First-principles data

We ran HSE06@PBE on tetragonal BaFCl in #129 (-1% biaxial strain in the (100) plane) and found that its computed smallest valence-to-conduction band gap at the same k-point is 6.814 eV.
We ran r²SCAN on La4ZrSi2O12 in R-3 and found that its computed smallest valence-to-conduction band gap at the same k-point is 4.373 eV.
We ran PBEsol on trigonal TiTaNbC₃ in #164 (at 8 GPa) and found that its lattice parameter along the a axis is 3.089 Å, its unit-cell parameter c is 15.09 Å, its mass per unit volume is 9.532 g/cm^3, its average nearest-neighbor distance ⟨dNN⟩ is 2.172 Å, its distance from titanium to the closest atom in its first coordination shell is 2.147 Å and its maximum distance from Ti to its first-shell neighbors is 2.168 Å.
We ran SevenNet-0 (machine-learned potential) on In in I4/mmm (remark: doubtful) and found that its single-crystal elastic constant C11 is 30.42 GPa, its single-crystal elastic constant C12 is 30.88 GPa, its single-crystal elastic constant C13 is 29.33 GPa, its single-crystal elastic constant C33 is 31.88 GPa and its single-crystal elastic constant C44 is -0.28 GPa. In experiments on In (I4/mmm), the C11 is 44.5 GPa (single crystal, 293 K), the C12 is 38.7 GPa (single crystal, extrapolated to 0 K, normal state), the C13 is 40.5 GPa (single crystal, 293 K), the C33 is 45.2 GPa (body-centered tetragonal, single crystal, 298 K, adiabatic) and the C44 is 6.53 GPa (bct, single crystal, 300 K).
We ran B3LYP on Pb2TeS in Cm and found that its computed Eg is 1.73 eV.
When monoclinic SnSiO₃ in #8 is calculated with SevenNet-l3i5+D3(BJ) (machine-learned potential), the E_form is -2.02 eV per atom.
When trigonal Ga₃Al₃As₅Sb in #156 (-2% biaxial strain in the (0001) plane) is calculated with GFN1-xTB (tight binding) (remark: without LO-TO splitting), the highest Γ-point phonon frequency is 358 cm-1.
We ran HSE06 on beta-Si₃N₄ in #176 (+4.5% uniaxial strain along [11-20]) and found that its computed smallest valence-to-conduction band gap at the same k-point is 5.725 eV. Experimentally, unstrained Si3N4 (c (cubic), Fd-3m) has a band gap of 4.8 eV.